Calculated properties

According to hybrid DFT (HSE06), Pb3ZnSTe2Se in Pm, no. 6 has a formation energy of -0.48 eV/atom.